Computed values

rev-vdW-DF2//r²SCAN+rVV10 predicts that the reaction RuO4 → RuO3* + O* on bare Cu(110) slab (1.08 nm² cell) (remark: not checked against measurements) has a ΔE, separated reactants → adsorbed products, annealed surface of -3.66 eV. r²SCAN+rVV10 predicts that the reaction MoCl5 → MoCl3* + Cl* + Cl* (in which further bonds part too) on bare W<sub>2</sub>N(001) (tetragonal, β-Mo<sub>2</sub>N-type) (1.46 nm² cell) (remark: not checked against measurements; other bonds change too; the slab has a lower form) has a ΔE, separated reactants → adsorbed products, annealed surface of -8.47 eV. optB88-vdW//r²SCAN+rVV10 gives the reaction O-[C3H9Si]* + HfCp(OMe)3 → O-Hf(C5H5)(OMe)2* + [C3H9Si]OMe (HfCp(OMe)3 = (cyclopentadienyl)trimethoxohafnium) at a full inhibitor layer of (dimethylamino)trimethylsilane (bound by SiMe3(NMe2) + H* → SiC3H9* + C2H7N; 2.5 per nm²), less one molecule per cell, on amorphous HfO2 with 6.7 OH per nm² (1.19 nm² cell) (remark: not checked against measurements; one patch of a glass that a learned potential made) a reaction energy from the separated reactants to the adsorbed products of -1.30 eV and a reaction energy to the fully separated products, referenced to the separated reactants of -1.09 eV. rev-vdW-DF2//r²SCAN+rVV10 gives the reaction N-H* + HfCp(NMe2)3 → N-Hf(NMe2)3* + CpH (HfCp(NMe2)3 = (cyclopentadienyl)tris(dimethylamido)hafnium) on non-crystalline Si<sub>3</sub>N<sub>4</sub> with 4.3 surface NH<sub>2</sub> and 4.3 surface NH per square nanometer (1.16 nm² cell) (remark: not checked against measurements; its edge-sharing tetrahedra may be unusually reactive; one patch of a glass that a learned potential made; the slab has a lower form) a reaction energy from the separated reactants to the adsorbed products of -0.47 eV, a reaction energy to the fully separated products, referenced to the separated reactants of -0.09 eV and an energy of desorption of the volatile product of 0.38 eV. optB88-vdW//r²SCAN+rVV10 predicts that the reaction C8H11O3Si* + H2 → C8H12O3Si + H* at a full inhibitor layer of trimethoxy(phenyl)silane (bound by SiPh(OMe)3 + H* → SiC8H11O2* + CH4O; 1.8 per nm²) on amorphous Al<sub>2</sub>O<sub>3</sub> with 7.2 OH per 100 Å² of surface (1.11 nm² cell) (remark: r2SCAN+rVV10 missed its lab check on layers' densities and losses; one patch of a glass that a learned potential made; other bonds change too; the slab has a lower form) has a reaction energy from the separated reactants to the adsorbed products of 1.32 eV, a reaction energy to the fully separated products, referenced to the separated reactants of 3.33 eV and an energy of desorption of the volatile product of 2.01 eV. rev-vdW-DF2//r²SCAN+rVV10 predicts that the reaction Ru(EtCp)2 → Ru(EtCp)* + EtCp* (Ru(EtCp)2 = bis(ethylcyclopentadienyl)ruthenium) on bare Rh(111) slab (0.99 nm² cell) (remark: not checked against measurements; its electronic state is in doubt; r2SCAN+rVV10's magnetism here may be an artefact) has a ΔE, separated reactants → adsorbed products, annealed surface of -2.96 eV. HSE06-D3(BJ)//r²SCAN+rVV10 gives the reaction HfCl4 → HfCl3* + Cl* at a full inhibitor layer of butylphosphonic acid (bound by BuPO3H2 → PC4H10O3* + H*; 2.8 per nm²), less one molecule per cell, on model of the native oxide film on cobalt, wurtzite CoO(0001) with bridging OH at a surface density of 5.7 nm⁻² (1.40 nm² cell) (remark: not checked against measurements; in the adsorbed product the ligand only bridges to the surface) a reaction energy from the separated reactants to the adsorbed products of -2.92 eV. optB88-vdW//r²SCAN+rVV10 predicts that the reaction [C4H9S]* + MoCl5 → Cl* + [C4H9S]MoCl4 at a full inhibitor layer of butanethiol (bound by BuSH + NH2* → C4H9S* + NH3; 3.4 per nm²) on NH<sub>2</sub>/H-terminated Si(100)-(2×1) (one of each per dimer, all NH<sub>2</sub> on the same side of the dimer row) (1.18 nm² cell) (remark: not checked against measurements) has a reaction energy from the separated reactants to the adsorbed products of -1.30 eV and a reaction energy to the fully separated products, referenced to the separated reactants of -0.24 eV. optB88-vdW//r²SCAN+rVV10 gives the reaction Ru(tmm)(CO)3 → Ru(tmm)(CO)2* + CO* (Ru(tmm)(CO)3 = tricarbonyl(trimethylenemethane)ruthenium) at a full inhibitor layer of (dimethylamino)trimethylsilane (bound by SiMe3(NMe2) → SiC5H14N* + H*; 2.7 per nm²) on adsorbate-free (111) surface of CoSi<sub>2</sub> whose outermost trilayer is Si-Co-Si (1.10 nm² cell) (remark: not checked against measurements; a spectator ligand has slipped on or left its metal) a reaction energy from the separated reactants to the adsorbed products of 1.79 eV. rev-vdW-DF2//r²SCAN+rVV10 gives the reaction Mo(C6H6)(C6H6·H)* + H2 → Mo(C6H6·H)(H2)* + C6H6 (with the co-reactant's H-H bond parted) on methylated amorphous SiO2 (a model of SiOCH), with 2.8 Si-CH3 and 1.4 OH per nm², carrying the product of O-H* + Mo(C6H6)2 → O-Mo(C6H6)(C6H6·H)* (1.45 nm² cell) (remark: not checked against measurements; one patch of a glass that a learned potential made; the slab may have a lower form) a reaction energy to the fully separated products, referenced to the separated reactants of 0.59 eV. r²SCAN+rVV10 gives the reaction [C4H9S]* + AlEt3 → Et* + [C4H9S]AlEt2 (AlEt3 = triethylaluminium) at a full inhibitor layer of butanethiol (bound by BuSH → C4H9S* + ½ H2; 5.7 per nm²), less one molecule per cell, on bare Ru(0001) slab (1.57 nm² cell) (remark: not checked against measurements) a reaction energy from the separated reactants to the adsorbed products of 0.40 eV and a reaction energy to the fully separated products, referenced to the separated reactants of 1.28 eV. r²SCAN+rVV10 predicts that the reaction MoO2Cl2 → MoOCl2* + O* at a full inhibitor layer of butanethiol (bound by BuSH → C4H9S* + H*; 4.4 per nm²) on bare NiSi(010), in the setting Pnma, whose b is the shortest axis (1.13 nm² cell) (remark: not checked against measurements; other bonds change too; the slab has a lower form) has a reaction energy from the separated reactants to the adsorbed products of -1.27 eV.